PBEsol+DMFT run on V2NbTaO6 (R3), point defect Zr_Ta, 1 in 4 finished: largest lasting moment of a d shell in the paramagnet = 2.354 μB, largest instantaneous moment of a d shell = 2.602 μB
PBEsol+DMFT run on Ca3Cu2O5 (Immm), F substituting for O (site 3 of 3), 20% F finished: largest lasting moment of a d shell in the paramagnet = 0.000 μB, largest instantaneous moment of a d shell = 0.262 μB
PBEsol+DMFT run on GaCo2Hf (Fm-3m) finished: largest lasting moment of a d shell in the paramagnet = 0.408 μB, largest instantaneous moment of a d shell = 1.434 μB
PBEsol+DMFT run on SrNi2Si2N (I4/mmm), (100) surface, 7.6 Å film finished: largest lasting moment of a d shell in the paramagnet = 0.047 μB, largest instantaneous moment of a d shell = 0.971 μB, mass enhancement of the quasiparticles = 1.135
PBEsol+DMFT run on L21 AlFeCo2, point defect Pd_Co, 1 in 16 finished: largest lasting moment of a d shell in the paramagnet = 2.562 μB, largest instantaneous moment of a d shell = 2.771 μB
PBEsol+DMFT run on GaMoO3 (C2/c), (001) facet, 7.8 Å film (remark: not the ground state) finished: largest lasting moment of a d shell in the paramagnet = 2.762 μB, largest instantaneous moment of a d shell = 2.932 μB
PBEsol+DMFT run on Heusler SnCo2Hf, point defect Ni_Co, 1 in 16 finished: largest lasting moment of a d shell in the paramagnet = 0.541 μB, largest instantaneous moment of a d shell = 1.439 μB
PBEsol+DMFT run on Ni4Co2Fe (Cm) finished: largest lasting moment of a d shell in the paramagnet = 1.934 μB, largest instantaneous moment of a d shell = 2.442 μB